Computed values

monoclinic cesium pyrosulfate (Cs2S2O7) (C2); r²SCAN; electronic contribution to the dielectric constant from r2SCAN: 2.15